Simulation summary

We ran isotropic Eliashberg theory in PBEsol on Sc2TaMoC4 (scandium tantalum molybdenum carbide) (space group P63/mmc) and found that its Tc (isotropic Migdal–Eliashberg) is 10.7 K.
We ran isotropic Eliashberg theory in PBEsol on intermetallic RhPdBe2 (space group Fm-3m) and found that its Tc (isotropic Migdal–Eliashberg) is 0.0 K.